1. Mn2Sb2O7 (P3121): r2SCAN+U electrons per atom (filled shells, O 2p) 5.1, band centre from the valence band top (filled shells, O 2p) -3.99 eV
2. Li4Dy3BiS8 (R-3m): r²SCAN electrons per atom (filled shells, Dy 5d) 1.8, electrons per atom (filled shells, Bi 6s) 2.0, band centre from the valence band top (filled shells, Bi 6s) -9.46 eV, electrons per atom (filled shells, Bi 6p) 2.1, electrons per atom (filled shells, S 3p) 4.9, band centre from the valence band top (filled shells, S 3p) -2.01 eV
3. RbCoPu2S4 (Cmcm): r²SCAN electrons per atom (filled shells, Rb 4p) 6.0, band centre from the Fermi level (filled shells, Rb 4p) -11.63 eV, electrons per atom (filled shells, Co 3d) 7.7, band centre from the Fermi level (filled shells, Co 3d) -2.29 eV, electrons per atom (filled shells, Pu 6d) 2.1, electrons per atom (filled shells, Pu 5f) 5.4
4. C17H17NO3 (P21/m): r2SCAN+rVV10 electrons per atom (filled shells, N 2p) 1.8, band centre from the valence band top (filled shells, N 2p) -8.06 eV
5. Ba4LaRu3O12 (Cm): r²SCAN electrons per atom (filled shells, Ba 5p) 5.9, band centre from the valence band top (filled shells, Ba 5p) -12.49 eV, electrons per atom (filled shells, La 5d) 1.3, band centre from the valence band top (filled shells, La 5d) -3.90 eV, electrons per atom (filled shells, La 4f) 0.3, band centre from the valence band top (filled shells, La 4f) -2.96 eV
6. Pb8MnFe2F24 (P21/c): r2SCAN+U electrons per atom (filled shells, Pb 6s) 1.9, band centre from the valence band top (filled shells, Pb 6s) -5.84 eV, electrons per atom (filled shells, Pb 6p) 0.7, band centre from the valence band top (filled shells, Pb 6p) -4.77 eV, electrons per atom (filled shells, Mn 3d) 5.1, band centre from the valence band top (filled shells, Mn 3d) -1.80 eV
7. Rh5ZnGa4 (P4/mmm): r²SCAN electrons per atom (filled shells, Rh 4d) 8.5, band centre from the Fermi level (filled shells, Rh 4d) -2.97 eV, electrons per atom (filled shells, Zn 3d) 10, band centre from the Fermi level (filled shells, Zn 3d) -7.25 eV, electrons per atom (filled shells, Ga 4s) 1.0, band centre from the Fermi level (filled shells, Ga 4s) -8.14 eV
8. C32H24Br4N8O10Zn (P-1): r2SCAN+rVV10 electrons per atom (filled shells, Zn 3d) 10, band centre from the valence band top (filled shells, Zn 3d) -4.01 eV, electrons per atom (filled shells, C 2p) 2.5, band centre from the valence band top (filled shells, C 2p) -5.06 eV, electrons per atom (filled shells, O 2p) 4.7, band centre from the valence band top (filled shells, O 2p) -4.11 eV
9. Ca2ThPuN4 (P2/m): r²SCAN electrons per atom (filled shells, Th 6d) 1.8, band centre from the valence band top (filled shells, Th 6d) -2.50 eV, electrons per atom (filled shells, Th 5f) 0.7, band centre from the valence band top (filled shells, Th 5f) -1.68 eV, electrons per atom (filled shells, Pu 6d) 1.7, band centre from the valence band top (filled shells, Pu 6d) -2.56 eV
10. CsAgSe4 (P212121): r2SCAN+rVV10 electrons per atom (filled shells, Cs 5p) 6.0, band centre from the valence band top (filled shells, Cs 5p) -8.20 eV, electrons per atom (filled shells, Ag 4d) 9.8, band centre from the valence band top (filled shells, Ag 4d) -3.46 eV, electrons per atom (filled shells, Se 4p) 4.4, band centre from the valence band top (filled shells, Se 4p) -2.84 eV
11. NaAu(CN3S2)2·3H2O (P-1): r2SCAN+rVV10 electrons per atom (filled shells, Au 5d) 9.6, band centre from the valence band top (filled shells, Au 5d) -2.81 eV, electrons per atom (filled shells, C 2p) 2.4, band centre from the valence band top (filled shells, C 2p) -6.07 eV, electrons per atom (filled shells, O 2p) 5.0, band centre from the valence band top (filled shells, O 2p) -4.83 eV
12. Ca2MgCu4Ga3 (P-4m2): r²SCAN electrons per atom (filled shells, Cu 3d) 9.7, band centre from the Fermi level (filled shells, Cu 3d) -3.27 eV, electrons per atom (filled shells, Ga 4s) 1.5, band centre from the Fermi level (filled shells, Ga 4s) -6.36 eV, electrons per atom (filled shells, Ga 4p) 3.0, band centre from the Fermi level (filled shells, Ga 4p) -2.46 eV
13. La4NiIn (C2/c): r²SCAN electrons per atom (filled shells, In 5s) 1.2, band centre from the Fermi level (filled shells, In 5s) -5.35 eV, electrons per atom (filled shells, In 5p) 2.1, band centre from the Fermi level (filled shells, In 5p) -1.25 eV
14. Ba8As5Se (I-4): r2SCAN+rVV10 electrons per atom (filled shells, Ba 5p) 6.0, band centre from the Fermi level (filled shells, Ba 5p) -12.95 eV, electrons per atom (filled shells, As 4s) 1.8, band centre from the Fermi level (filled shells, As 4s) -8.68 eV, electrons per atom (filled shells, As 4p) 4.9, band centre from the Fermi level (filled shells, As 4p) -0.69 eV
15. LaBTeO5 (Pbca): r²SCAN electrons per atom (filled shells, La 5d) 1.1, band centre from the valence band top (filled shells, La 5d) -2.92 eV, electrons per atom (filled shells, La 4f) 0.2, band centre from the valence band top (filled shells, La 4f) -1.87 eV, electrons per atom (filled shells, B 2p) 1.0, band centre from the valence band top (filled shells, B 2p) -4.02 eV
16. FrOH·H2O (Cmc21): r²SCAN electrons per atom (filled shells, O 2p) 5.1, band centre from the valence band top (filled shells, O 2p) -2.05 eV, electrons per atom (filled shells, H 1s) 0.4, band centre from the valence band top (filled shells, H 1s) -5.72 eV